First-principles data

rVV10 run on TaB2F8 in C2/m, monoclinic finished: lowest Γ-point phonon frequency excluding acoustic modes (imaginary reported as negative) = 50.09 cm^-1
LAK run on RbCsMgBrCl3 in I4mm finished: atomic volume = 31.1 Å³ per atom
EAM (force field) run on Ti3Ag in Pm-3n, cubic, (001) biaxial strain, ε = -3% (remark: without LO-TO splitting) finished: top zone-centre optical mode = 427 cm^-1
PET-OMat-S (machine-learned potential) run on MnCoTe in F-43m, cubic, under uniaxial strain of +1.5% in the [111] direction (remark: without LO-TO splitting) finished: top zone-centre optical mode = 229 cm^-1
PET-OMAD-S (machine-learned potential) run on BaRh2Ga in R-3m, rhombohedral (remark: without LO-TO splitting) finished: top zone-centre optical mode = 223 cm^-1
BLYP run on BaLuO6I in P312, trigonal finished: me* = 0.61 m_e
Stillinger-Weber (force field) run on ordered ZnS0.2Te0.8 in Imm2, orthorhombic finished: Hill-averaged shear modulus GH = 26.53 GPa, VRH Young's modulus = 70.58 GPa, Poisson's ratio (Hill) = 0.330, longitudinal sound velocity vl (polycrystalline) = 4.389 km s⁻¹, speed of sound (shear waves, polycrystal) = 2.209 km s⁻¹, θD from elastic constants = 247.2 K
mBEEF run on BaIrSnO6 in P312, trigonal (remark: not the ground state) finished: total magnetic moment per atom = 0.33 μB per atom
PBEsol run on HfTiSi2O8 in I-4m2, tetragonal finished: compression modulus = 231 GPa
r2SCAN run on Nb2Ru in P-3m1, at 8 GPa finished: calculated energy gap = 0.00 eV
PET-OMAD-S (machine-learned potential) run on Ag2AlGaSSe3 in P1, triclinic finished: atomic volume = 23.2 Å³ per atom
PBEsol on HSE06 bands + SOC run on B3 beryllium sulfide, (111) biaxial strain, ε = +1% finished: isotropically averaged electron mobility μe at 300 K = 450.5 cm²/Vs, electron mobility (strain-plane average, 300 K) = 452.1 cm²/Vs, mobility of electrons along the normal to the strained plane at T = 300 K = 447.4 cm²/Vs, hole mobility μh at 300 K (averaged over directions) = 174.4 cm²/Vs, mean in-plane hole mobility at 300 K (plane of strain) = 84.83 cm²/Vs, out-of-plane hole mobility at 300 K (normal to the strain plane) = 353.6 cm²/Vs
PBEsol run on NiPdAu2Sn8 in I4/mmm finished: D(E) averaged from about 0.4 eV below to about 0.4 eV above EF = 0.448 states/eV per atom
LDA run on MgCd2STe2 in P3m1, trigonal finished: directional harmonic mean hole mass ⟨1/mh*⟩⁻¹ = 0.198 m_e
BEEF-vdW run on ordered YTe0.5Se0.5 in R3m, rhombohedral, under uniaxial strain of -0.75% in the [11-20] direction (remark: doubtful) finished: average vF = 2.836 10⁵ m/s
PBEsol run on TaNb3C2P2 in P3m1, trigonal finished: D(E) averaged from about 0.2 eV below to about 0.2 eV above EF = 0.331 states/eV per atom, Hill-averaged shear modulus GH = 153.4 GPa, VRH Young's modulus = 381.0 GPa, C11 = 399.1 GPa, C12 = 125.4 GPa, C13 = 187.8 GPa
PBEsol run on Ta3ZrW2 in P4/mmm, tetragonal (remark: without LO-TO splitting) finished: top zone-centre optical mode = 186 cm^-1
PBEsol run on HfVAl2 in I4/mmm, tetragonal finished: ρ × λ (directional average) = 11.99 10⁻¹⁶ Ω m², in-plane ρλ product = 11.92 10⁻¹⁶ Ω m², ρ0λ along c = 12.13 10⁻¹⁶ Ω m², Poisson's ratio (Hill) = 0.296
PBEsol run on ZnSiN2 in R-3m finished: formation energy from the elements = -0.49 eV/atom
PBEsol run on TiRhP in F-43m, cubic finished: C44 = 87.01 GPa, Poisson's ratio (Hill) = 0.347, longitudinal sound velocity vl (polycrystalline) = 6.476 km s⁻¹, speed of sound (shear waves, polycrystal) = 3.131 km s⁻¹, θD from elastic constants = 421.5 K
PBEsol run on Na2HgO2 in I4/mmm finished: a = 3.399 angstrom, lattice parameter c = 13.35 angstrom, crystal density = 5.997 g/cm³, avg. NN distance rNN = 2.127 angstrom, minimum distance from Na to its nearest neighbors = 2.334 angstrom, maximum first-shell Na–neighbour separation r_max = 2.431 angstrom [observed: a = 3.42 Å]
mBEEF run on thortveitite-type calcium pyroarsenate finished: atomic volume = 14.9 Å³ per atom
CHGNet 0.3.0 (machine-learned potential) run on χ-WCo3, (10-10) biaxial strain, ε = -1.5% finished: strain energy Es = 5.616 meV atom⁻¹, ⟨σ∥⟩ (tension positive) = -4.979 GPa
HSE06 run on YAsO3 in R3m, rhombohedral finished: calculated smallest direct gap = 5.751 eV
LDA run on MgTiPdIn in P4mm (remark: doubtful) finished: average vF = 2.691 10⁵ m/s
PBEsol run on Co4In3Ge in Pmmm, orthorhombic finished: Poisson's ratio (Hill) = 0.313, longitudinal sound velocity vl (polycrystalline) = 4.901 km s⁻¹, speed of sound (shear waves, polycrystal) = 2.556 km s⁻¹, θD from elastic constants = 353.4 K
HISS run on Pb2SnSTe2 in P3m1, trigonal, pressure: 3 GPa finished: atomic volume = 29.1 Å³ per atom
OFR2 run on ScInAlN3 in P3m1, trigonal, (0001) biaxial strain, ε = -1% finished: strain energy Es = 3.615 meV atom⁻¹, ⟨σ∥⟩ (tension positive) = -5.214 GPa
r2SCAN+D3(BJ)-ATM run on Fr2AgGaF6 in Fm-3m, -1.5% biaxial strain in the (111) plane finished: strain energy Es = 1.915 meV atom⁻¹, ⟨σ∥⟩ (tension positive) = -1.174 GPa
PBEsol run on Ti3GeO8 in Pmmm, orthorhombic (remark: doubtful: two programs disagree under PBEsol) finished: lowest Γ-point phonon frequency excluding acoustic modes (imaginary reported as negative) = -78.94 cm^-1
WC run on VWCu2 in Cmmm, orthorhombic finished: D(E) averaged from about 0.2 eV below to about 0.2 eV above EF = 1.128 states/eV per atom, average vF = 3.188 10⁵ m/s
PBEsol run on ZnAl2GeN4 in I-42m, tetragonal finished: atomic volume = 10.9 Å³ per atom